First-principles data

formula; space group; case; theory; remark; result
Ga₆NbTi; P4/mmm, No. 123; -; r2SCAN+SOC; -; density of states within about 0.4 eV of the Fermi level 0.240 states/eV per atom
Ir₂WV; Imma, No. 74; -; GGA-PBEsol; -; volume 14.2 Å³/atom
CaRhSn2; P21/m; -; LDA; -; density of states within about 0.4 eV of the Fermi level 0.416 states/eV per atom
Co₂La₂Mg; Immm, No. 71; (010) facet, d_slab = 8.6 Å; AM05; -; work function 2.59 eV
Pt6Ni5Zn; Immm; (001) surface, 5.7 Å film; r²SCAN; doubtful; surface energy 2.31 J/m2
Co₉Fe; P6̄m2, No. 187; Ni substituting for Co (site 5 of 5), 3.7% Ni doping; r²SCAN; -; "density of states within about 0.4 eV of the Fermi level 0.792 states/eV per atom; spin polarisation near the Fermi level -66.48 %; net spin moment of the cell 54.65 μB; largest spin moment on one atom 2.801 μB"
Ga₂ScY₂; P4/mbm, No. 127; Hg substituting for Ga, sublattice concentration 1/12; r²SCAN; -; density of states within about 0.4 eV of the Fermi level 0.912 states/eV per atom
InIr; C2/m, No. 12; (010) facet, d_slab = 8.9 Å; r²SCAN; -; surface energy 1.31 J/m2
Y6GaSb2; P-62m; -; GGA-PBEsol; without LO-TO splitting; highest zone-center phonon 188 cm-1
Ir₈Cr; I4/mmm, No. 139; -; optB86b-vdW; -; density of states within about 0.4 eV of the Fermi level 0.873 states/eV per atom
A15 NiV₃; -; Sb substituting for Ni, 25% Sb doping; r²SCAN; -; density of states within about 0.4 eV of the Fermi level 1.346 states/eV per atom
MnLiCsTe₂; I4̄m2, No. 119; Cu substituting for Mn, sublattice concentration 1/5; r²SCAN; not the ground state; "net spin moment of the cell 19 μB; largest spin moment on one atom 4.471 μB"